Simulation summary

Calculations on the gas-phase reaction Ru(C2H5)Cp(CO) + Si(CH3)(OSiH3)3 → Ru(Si(OSiH3)3)(C2H5)(CH3)Cp(CO) (second reactant: a molecular model of a methyl; surface modeled: a low-k organosilicate) with ωB97X-D3(BJ) yield a Hirshfeld charge of the ruthenium atom in the product of 0.35 e.
With ωB97X-D3(BJ), we obtain for the gas-phase reaction Ru(cymene) + Si(OH)(NH2)3 → RuH(OSi(NH2)3)(cymene) (second reactant: a molecular model of a silanol on nitride; surface modeled: silicon nitride; cymene: p-cymene) a Hirshfeld charge of the ruthenium atom in the product of 0.39 e.
Calculations on the gas-phase addition RuO4 + BH3 → RuH(O)3(BH2O) with ωB97X-D3(BJ) (remark: a species has a lower, rearranged form) yield a Hirshfeld charge of the ruthenium atom in the product of 0.97 e and a Hirshfeld charge of the boron atom in the product of 0.18 e.
With ωB97X-D3(BJ), we obtain for the gas-phase reaction Ru(tmm)(CO)2 + Si(NH2)(OSiH3)3 → RuH(NHSi(OSiH3)3)(tmm)(CO)2 (second reactant: a molecular model of an amino group on oxide; surface modeled: silicon oxynitride; tmm: trimethylenemethane) (remark: a species has a lower, rearranged form; a species is a high-lying triplet, not what would really form) a Hirshfeld charge of the ruthenium atom in the product of 0.35 e.
Calculations on the gas-phase oxidative addition Ru(cymene) + SiH4 → RuH(cymene)(SiH3) (cymene: p-cymene) with ωB97X-D3(BJ) yield a Hirshfeld charge of the ruthenium atom in the product of 0.12 e.